First-principles data

When Pt₄La₂B (space group P2₁/m, #11) is calculated with r²SCAN, the interband ε_2 at 3 eV is 14 and the interband ε_2 at 5 eV is 8.3.
When Ag₃F (space group Pmm2, #25) is calculated with r²SCAN, the interband ε_2 at 3 eV is 6.5 and the interband ε_2 at 5 eV is 3.8.
When PtV₂C (space group R3̄m, #166) is calculated with r²SCAN, the interband ε_2 at 0.5 eV is 63, the interband ε_2 at 0.75 eV is 45, the interband ε_2 at 1 eV is 43, the interband ε_2 at 1.25 eV is 37, the interband ε_2 at 1.5 eV is 29 and the interband ε_2 at 2 eV is 28.
When Al₃PtLa₂ (space group R3̄m, #166) is calculated with r²SCAN, the interband ε_2 at 0.5 eV is 52, the interband ε_2 at 0.75 eV is 57, the interband ε_2 at 1 eV is 52, the interband ε_2 at 1.25 eV is 41, the interband ε_2 at 1.5 eV is 30 and the interband ε_2 at 2 eV is 22.
When Ga₂Mg₆Sr (space group P4/mmm, #123) is calculated with r²SCAN, the interband ε_2 at 3 eV is 7.8 and the interband ε_2 at 5 eV is 1.9.
When Sc2Ni2Be (space group C2/c) is calculated with r²SCAN, the interband ε_2 at 3 eV is 13 and the interband ε_2 at 5 eV is 6.4.
We ran r²SCAN on IrNiWV (space group Pmmm, #47) and found that its interband ε_2 at 0.5 eV is 59, its interband ε_2 at 0.75 eV is 46, its interband ε_2 at 1 eV is 44, its interband ε_2 at 1.25 eV is 40, its interband ε_2 at 1.5 eV is 40 and its interband ε_2 at 2 eV is 38.
When Pd₃HoS₄ (space group Pm3̄n, #223) is calculated with r²SCAN, the interband ε_2 at 3 eV is 9.8 and the interband ε_2 at 5 eV is 7.8.
When Sn₃Pd₄Si (space group Pm, #6) is calculated with r²SCAN, the interband ε_2 at 0.5 eV is 38, the interband ε_2 at 0.75 eV is 28, the interband ε_2 at 1 eV is 31, the interband ε_2 at 1.25 eV is 28, the interband ε_2 at 1.5 eV is 25 and the interband ε_2 at 2 eV is 25.
We ran r²SCAN on CuPdAs (space group I4mm, #107) and found that its interband ε_2 at 0.5 eV is 25, its interband ε_2 at 0.75 eV is 22, its interband ε_2 at 1 eV is 25, its interband ε_2 at 1.25 eV is 18, its interband ε_2 at 1.5 eV is 13 and its interband ε_2 at 2 eV is 17.
We ran r²SCAN on Zn₁₆PdHf₂ (space group R3m, #160) and found that its interband ε_2 at 3 eV is 23 and its interband ε_2 at 5 eV is 7.8.
We ran r²SCAN on In₅Sr₃ (space group Cmcm, #63) and found that its interband ε_2 at 0.5 eV is 25, its interband ε_2 at 0.75 eV is 24, its interband ε_2 at 1 eV is 22, its interband ε_2 at 1.25 eV is 24, its interband ε_2 at 1.5 eV is 29 and its interband ε_2 at 2 eV is 23.
When La3Cu2Al4 (space group C2/m) is calculated with r²SCAN, the interband ε_2 at 0.5 eV is 73, the interband ε_2 at 0.75 eV is 44, the interband ε_2 at 1 eV is 33, the interband ε_2 at 1.25 eV is 29, the interband ε_2 at 1.5 eV is 27 and the interband ε_2 at 2 eV is 20.
We ran r²SCAN on VTi₂Hf (space group P4/mmm, #123) and found that its interband ε_2 at 3 eV is 18 and its interband ε_2 at 5 eV is 7.6.
When W₃V₈Ti (space group P3m1, #156) is calculated with r²SCAN, the interband ε_2 at 0.5 eV is 55, the interband ε_2 at 0.75 eV is 46, the interband ε_2 at 1 eV is 48, the interband ε_2 at 1.25 eV is 45, the interband ε_2 at 1.5 eV is 43 and the interband ε_2 at 2 eV is 35.
We ran r²SCAN on Ni₅La₂Si₃ (space group Ibam, #72) and found that its interband ε_2 at 0.5 eV is 119, its interband ε_2 at 0.75 eV is 59, its interband ε_2 at 1 eV is 32, its interband ε_2 at 1.25 eV is 23, its interband ε_2 at 1.5 eV is 19 and its interband ε_2 at 2 eV is 14.
We ran r²SCAN on RuBe2 (space group P63/mmc) and found that its interband ε_2 at 0.5 eV is 91, its interband ε_2 at 0.75 eV is 70, its interband ε_2 at 1 eV is 48, its interband ε_2 at 1.25 eV is 39, its interband ε_2 at 1.5 eV is 37 and its interband ε_2 at 2 eV is 30.
When Ga₂Pt₂Sc (space group P2₁/m, #11) is calculated with r²SCAN, the interband ε_2 at 0.5 eV is 45, the interband ε_2 at 0.75 eV is 32, the interband ε_2 at 1 eV is 28, the interband ε_2 at 1.25 eV is 21, the interband ε_2 at 1.5 eV is 19 and the interband ε_2 at 2 eV is 16.
We ran r²SCAN on Fe3Co3Ga2 (space group Pmmm) and found that its interband ε_2 at 0.5 eV is 41, its interband ε_2 at 0.75 eV is 52, its interband ε_2 at 1 eV is 45, its interband ε_2 at 1.25 eV is 24, its interband ε_2 at 1.5 eV is 22 and its interband ε_2 at 2 eV is 21.
We ran r²SCAN on Sr3Ni4Sb4 (space group I-43m) and found that its interband ε_2 at 3 eV is 8.3 and its interband ε_2 at 5 eV is 6.5.
When ScPd9Sb2 (space group P4/mmm) is calculated with r²SCAN, the interband ε_2 at 0.5 eV is 39, the interband ε_2 at 0.75 eV is 60, the interband ε_2 at 1 eV is 43, the interband ε_2 at 1.25 eV is 36, the interband ε_2 at 1.5 eV is 32 and the interband ε_2 at 2 eV is 30.
We ran r²SCAN on GaZn₂RuSr (space group P4/mmm, #123) and found that its interband ε_2 at 0.5 eV is 9.3, its interband ε_2 at 0.75 eV is 7.8, its interband ε_2 at 1 eV is 4.0, its interband ε_2 at 1.25 eV is 3.1, its interband ε_2 at 1.5 eV is 3.1 and its interband ε_2 at 2 eV is 5.3.
When Zr2Ni2Rh4B (space group I4/mmm) is calculated with r²SCAN, the interband ε_2 at 3 eV is 28 and the interband ε_2 at 5 eV is 11.
When BaMg4Cu (space group Pmma) is calculated with r²SCAN, the interband ε_2 at 3 eV is 6.1 and the interband ε_2 at 5 eV is 1.8.